Simulation summary

r²SCAN gives HfPdPt6 (space group No. 123) an interband ε2 (3 eV) of 16 and an interband ε2 (5 eV) of 9.2.
r²SCAN predicts that BaAg4In4 (space group No. 137) has an interband ε2 (0.5 eV) of 118, an interband ε2 (0.75 eV) of 45, an interband ε2 (1 eV) of 34, an interband ε2 (1.25 eV) of 31, an interband ε2 (1.5 eV) of 25 and an interband ε2 (2 eV) of 19.
r²SCAN gives La2Pt4Al3 (space group No. 64) an interband ε2 (3 eV) of 12 and an interband ε2 (5 eV) of 8.9.
r²SCAN predicts that Li2Mg2PdCuSn2 (space group No. 115) has an interband ε2 (3 eV) of 28 and an interband ε2 (5 eV) of 5.8.
r²SCAN gives CuZn2MnS4 (space group I-42m) an interband ε2 (0.5 eV) of 14, an interband ε2 (0.75 eV) of 7.4, an interband ε2 (1 eV) of 3.4, an interband ε2 (1.25 eV) of 1.7, an interband ε2 (1.5 eV) of 0.67 and an interband ε2 (2 eV) of 0.56.
r²SCAN gives Pr2Ni5B4 (space group No. 12) an interband ε2 (0.5 eV) of 42, an interband ε2 (0.75 eV) of 39, an interband ε2 (1 eV) of 33, an interband ε2 (1.25 eV) of 31, an interband ε2 (1.5 eV) of 25 and an interband ε2 (2 eV) of 16.
r²SCAN predicts that ordered Ta0.5Nb0.5Au (space group No. 51) has an interband ε2 (0.5 eV) of 45, an interband ε2 (0.75 eV) of 33, an interband ε2 (1 eV) of 25, an interband ε2 (1.25 eV) of 27, an interband ε2 (1.5 eV) of 24 and an interband ε2 (2 eV) of 23.
r²SCAN predicts that ordered ZnIn0.5Ga1.5 (space group No. 12) has an interband ε2 (3 eV) of 13 and an interband ε2 (5 eV) of 2.7.
r²SCAN gives La6RuIr (space group No. 148) an interband ε2 (0.5 eV) of 68, an interband ε2 (0.75 eV) of 37, an interband ε2 (1 eV) of 38, an interband ε2 (1.25 eV) of 33, an interband ε2 (1.5 eV) of 24 and an interband ε2 (2 eV) of 17.
r²SCAN gives ScCo3Si7 (space group No. 167) an interband ε2 (3 eV) of 20 and an interband ε2 (5 eV) of 17.
r²SCAN predicts that Ca2Ag3Sn4 (space group No. 69) has an interband ε2 (3 eV) of 9.0 and an interband ε2 (5 eV) of 5.2.
r2SCAN+rVV10 gives LaAuBi (space group No. 194) an interband ε2 (0.5 eV) of 15, an interband ε2 (0.75 eV) of 15, an interband ε2 (1 eV) of 21, an interband ε2 (1.25 eV) of 21, an interband ε2 (1.5 eV) of 23 and an interband ε2 (2 eV) of 25.